DFT results

Within r²SCAN, Pt4Ru4Sb (#141) is found to have a formation enthalpy of -0.09 eV/atom. Within r2SCAN+U, Fe5O8Zn (#17) is found to have a volume of 10.7 Å^3/atom. Within r2SCAN+U, Fe2O4Sr (#65) is found to have a ρ of 4.90 g cm⁻³ and an E_hull (compound itself excluded from the hull) of 116 meV/atom. sulvanite Cu3VS4 (P-43m) was studied in r²SCAN, where its ρ equals 3.95 g cm⁻³, its E_hull (compound itself excluded from the hull) equals -124 meV/atom and its atomisation energy per atom equals 4.24 eV/atom. Experiment gives it a density of 4 g/cm³ (sulvanite, specific gravity). Within r2SCAN+rVV10, AlBCu2S4 (#31) is found to have a magnetization M of 0.00 μ_B/atom. Within r2SCAN+rVV10, RbNa3Pd2C4 (P3m1) is found to have a bulk elastic modulus of 44 GPa. high-temperature Cl8Na2Ti3 was studied in r2SCAN+U+rVV10, where its calculated minimum vertical gap between the valence and conduction bands equals 2.14 eV. Within r2SCAN+rVV10, CsS2Sm (#194) is found to have a bulk elastic modulus of 46 GPa. Within GGA-PBE, NaBaUTe3 (C2/m) is found to have a calculated electronic band gap of 0.00 eV. Within AFQMC on cohesion (with the RPA's size correction), Al2CuN4P (#121) is found to have an auxiliary-field QMC cohesive energy E_coh of 5.22 eV/atom and a relative correlation contribution to the cohesive energy of 43 %. EuF3H (#11) was studied in r²SCAN, where its formation enthalpy equals -3.15 eV/atom. Cs5GdO4 (I-4) was studied in GGA-PBE, where its formation enthalpy equals -1.58 eV/atom. Within r²SCAN, BCrTi (#189) (non-spin-polarized) is found to have a formation enthalpy of -0.37 eV/atom. Be2(BO3)F·H2O (#1) was studied in r²SCAN, where its ρ equals 2.00 g cm⁻³, its E_hull (compound itself excluded from the hull) equals -1 meV/atom and its atomisation energy per atom equals 5.49 eV/atom. Mn5NNa5P4 (#85) was studied in r²SCAN, where its volume equals 18.1 Å^3/atom. Cu2LiNaS2 (#111) was studied in HSE, where its calculated minimum vertical gap between the valence and conduction bands equals 1.92 eV, its ρ equals 3.74 g cm⁻³ and its E_hull (compound itself excluded from the hull) equals 125 meV/atom.